single Zn atom on freestanding 1T-HfS₂ monolayer with one S vacancy in the top S layer, relaxed adsorption geometry, approach from above, periodic sheet of 47 atoms
functional: HSE06+rVV10 on r²SCAN+rVV10 geometries
HOMO energy relative to the vacuum level on the atom's side: -4.91 eV
LUMO energy relative to the vacuum level on the atom's side: -4.62 eV